## clean monoclinic HfO2(-111) surface, surface Hf atom (bonded to 6 O, and to F of the adsorbate; 0.9 Å below the adsorbate-free surface's top heavy atom; one of 3 alike) beside reacted F2 (split into 2 × F (on Hf)), areal coverage of 0.76 per square nanometer
HSE06 ΔSCF on r2SCAN+rVV10 geometries results
remark: its lab check passed, but had no case like this; other products may be lower; less sure for a transition metal in a compound
core-level Hf 4f7/2 binding-energy shift (relative to the substrate's own line): 0.00 eV